Computed values

CH3CH(CH2)CH3 transfer from adsorbed Al(CH3CH(CH2)CH3)3 to the Al/Sc-terminated Al3Sc(111) surface to leave adsorbed Al(CH3CH(CH2)CH3)2; RPBE//rev-vdW-DF2 (remark: this method puts whole depositions too far uphill); ΔE_rxn (species adsorbed separately) -0.51 eV
short-circuited Al(111)/Hf0.5Zr0.5O2(111)/Al(111) capacitor with the film in the ferroelectric Pca2_1 phase, t_FE = 6 cation layers, ordered alloy, Al (FCC) strained to match the FE, single domain, abrupt metal/FE interfaces, P = 0 for cubic fluorite; r2SCAN+rVV10 (remark: the same calculation in HSE06 missed its lab check); electron Schottky barrier height with polarization pointing away from the interface 1.00 eV; E_C − E_F at the interface that the polarisation points towards 1.08 eV; hole Schottky barrier height with polarization pointing away from the interface 3.58 eV; p-type Schottky barrier with polarisation pointing towards the interface 3.51 eV
Rh(211) with adsorbed cyclo-CCH2CH2CH(O)CHCH2CH2CH; rev-vdW-DF2; sum of net atomic Bader charges over the adsorbate -0.59 e; work function change upon adsorption at one adsorbate per 1.07 nm² -0.68 eV; highest adsorbate normal-mode frequency (harmonic approximation) 2989 1/cm
quartz (silica) [P3_221], interstitial nitrogen (N_i), net spin moment: 1 μB for charge -2, 0 μB for charge -3, metastable defect configuration for charge -2; DD-r2SCAN + one-dimensional multiphonon theory with HSE06 coupling (remark: one charge is never the lowest (negative U); an unsure charge correction; one vibration describes it poorly; the repulsion is overstated; such values missed their lab check badly, and real capture can be far faster); electron capture cross section by direct multiphonon emission at 300 K for the defect in charge state -2 9.2e-24 cm²
free pair of neutral rhodium and lead atoms, spin treatment: unrestricted, state: lowest found; scalar-relativistic MP2 (remark: unlike r2SCAN's); N↑ − N↓ at 1.3 Å separation 1
the reaction NH3* + F* → NH2* + HF* on Ni/Si-terminated NiSi(111); r2SCAN+rVV10//rev-vdW-DF2 (remark: the same calculation in rev-vdW-DF2 missed its lab check; the top lies below the separated reactants or products); transition-state energy relative to the separately adsorbed reactants 1.70 eV
one N atom replacing one O atom in a-InGaZnO4 at a reduced density of 5.24 g/cm³, in place of an O atom that was bonded to Zn at 1.86 and 1.89 Å and In at 2.05 Å, Fermi level at the bottom of the conduction band, with 1/2 N2 and 1/2 O2 as references; HSE06 (remark: a learned potential made the glass; not checked against measurements, and a related check on crystals missed; one site in one model); charged-state formation energy (q = +1) 5.72 eV; charged-state formation energy (q = -1) 3.72 eV
amorphous HfO2 with 6.7 OH/nm², reaction HfCl4 → HfCl3* + Cl* at a full inhibitor layer of butylamine (bound by BuNH2 + OH* → C4H10N* + H2O; 4.2 per nm²), less one molecule per cell,, 1.19 nm² periodic slab, gas held at 10 Pa; transition-state theory on r2SCAN+rVV10 (remark: not checked against measurements; an unconfirmed saddle; one patch of a glass that a learned potential made; the product can fall back, so it assumes a further step that takes 1 s; with estimated vibrations); log10 of the net rate per site in s⁻¹ at 150 °C, ignoring competing reactions -3.5; log10 of the net rate per site in s⁻¹ at 250 °C, ignoring competing reactions -2.8; log10 of the net rate per site in s⁻¹ at 350 °C, ignoring competing reactions -2.4
Si-terminated C40 VSi2(10-11) with a flat, clean surface, cut with its top layer 0.60 Å above the next (Si) layer, primitive surface cell; r2SCAN; top interlayer relaxation Δd_12 (negative = contraction) 3.6 %
a-InZnO (In:Zn = 1:1), Zn atom (bonded to 4 O; 3.44 Å from the defect) at interstitial H (charge -1; as a hydroxyl; nearest metals Zn at 2.2 Å, Zn at 2.4 Å, In at 2.6 Å, In at 2.6 Å and In at 2.7 Å); LAK on r2SCAN geometries (remark: such values missed their lab check; a learned potential made the glass; metals trap two of the electrons, and in HSE06 such forms are almost never as stable as charge +1; includes a lasting rearrangement of the glass); electric quadrupole interaction constant C_Q(⁶⁷Zn) 16.5 MHz
elementary step Al(CH3)3Cl* + Ta(CH3)3Cl* → Ta(CH3)4Cl* + Al(CH3)2Cl* on Al-terminated Al3Ta(110); rev-vdW-DF2 (remark: this method missed its lab check; only an estimate, as no saddle converged); transition-state energy relative to the separately adsorbed reactants 1.43 eV
AlN(0001) with NH2 and NH3 coadsorbed in a 3:1 ratio and occupying all top-layer Al sites, band of the antisymmetric N-H stretch of hydrogen-bonded NH3 bonded to Al (3 modes per cell), lateral cell size 1.0 nm²; r2SCAN+rVV10 (remark: the slab has an unscreened polarization field); mean internuclear distance r of the bonds taking part in the stretch 1.025 Å; axial component of the bond's Cartesian interatomic force constant 36.1 eV/Å²; H···N hydrogen-bond length 2.05 Å
dissociative electron attachment to gas-phase GeH2(NH3) yielding H⁻ and GeH(NH3); ωB97M-V//ωB97X-D3(BJ) (remark: not checked against measurements); thermochemical threshold E_th(0 K) 2.24 eV
α-alumina [R-3c], interstitial manganese (Mn_i); HSE06 (remark: a lower state may be missing; less sure for a partly filled d or f shell; the host's gap may be too narrow; this method missed its lab check); (4+/3+) defect level above the top of the valence band 0.88 eV; (4+/3+) defect level below the bottom of the conduction band 7.23 eV; (3+/2+) defect level above the top of the valence band 2.87 eV; (3+/2+) defect level below the bottom of the conduction band 5.24 eV; (2+/+) defect level above the top of the valence band 4.83 eV; (2+/+) defect level below the bottom of the conduction band 3.28 eV
wurtzite Al0.75Sc0.25N alloyed with Y at 16.7% of the cation sites, stress-free, single Al28Sc12Y8N48 special quasirandom structure, collective polarization reversal through the hexagonal-BN-like intermediate; r2SCAN+rVV10 (remark: not checked against measurements); polarization reversal barrier 117.6 meV per formula unit; energy of the polarization-reversed state with respect to the starting state, for a fixed dopant arrangement -1.9 meV per formula unit
a free-standing (001) film of 6 cation layers cut from monoclinic (P21/c) HfO2, 2×1 cell, bare, doped with 1 Al for Hf and 1 interstitial H per 53 Å² cell, dopants in the second cation layer; one-shot HSE06 on r2SCAN+rVV10 orbitals and geometries (remark: not checked against measurements); reaction energy for Al doping that consumes corundum and H2O and yields monoclinic HfO2 0.709 eV per Al